monoclinic Be1 N8 Si4 Zn3 (#4) by r²SCAN with the gap of HSE06, with independent particles -> highest principal refractive index n_max (λ → ∞) 2.09, Wemple–DiDomenico oscillator energy 10.3 eV
orthorhombic N4 W2 Zr1 (#58), (110)-oriented surface by DFT (r2SCAN) -> surface formation energy 2.42 J/m²
monoclinic Ge2 Ir1 Re1 S2 (#6) by r²SCAN+rVV10 -> ΔHf -0.36 eV per atom
rhombohedral Pt1 Se1 (#166), spin-orbit: if heavy by the Boltzmann equation for a metal (r²SCAN, scaled by Ziman's formula, with PBEsol's spin-orbit correction) -> Ziman resistivity ρe-ph at T = 77 K (r²SCAN plus SOC correction, if any) 3.82 μΩ·cm
trigonal Al1 Hf4 N5 (#156) by DFT (r2SCAN) -> spectral width of the transparent region above the lowest plasmon frequency 0.00 eV, width of the spectral range with hyperbolic behavior 0.60 eV, CIE 1976 a,b chroma 21, perceptual lightness L* 94, a* (redness/greenness) -8, b* 19
KCuS (Pnma) by r²SCAN+rVV10 -> bulk modulus B0 20 GPa
trigonal As1 Sc4 Se3 (#164) by DFT-PBEsol -> volume 19.8 Å³/atom
tetragonal In2 S4 Te1 (#87) by r²SCAN+rVV10 -> shear modulus of elasticity 18 GPa, E 45 GPa
monoclinic As1 O7 Sm3 (#14) by hybrid DFT (HSE06) (remark: 4f levels left out) -> calculated energy band gap 4.25 eV
orthorhombic Ca1 Ga1 In1 O4 (#62) by DFT (r2SCAN) -> calculated density 5.97 g/cc, energy above the lowest-energy combination of other phases 39 meV per atom, atomization energy per atom 5.00 eV per atom
orthorhombic Cu1 Li2 S2 Ta1 Te2 (#35) by hybrid DFT (HSE06) -> volume 29.0 Å³/atom
Sn2O3 (R-3) by r²SCAN+rVV10 -> volume 16.8 Å³/atom
hexagonal Ge1 Mg1 N4 Ti4 (#194), (10-17)-oriented surface by DFT (r2SCAN) -> surface formation energy 2.15 J/m²
NaCl-type TmS by linear response in r²SCAN -> total EPC strength 0.76
orthorhombic As6 Li7 Mn4 (#25) by DFT (r2SCAN) -> volume 18.8 Å³/atom
MgF2 (Pa-3) by DFT (r2SCAN) -> r2SCAN phonon thermal conductivity κph in the direction of best heat conduction at room temperature 9.76 W m⁻¹ K⁻¹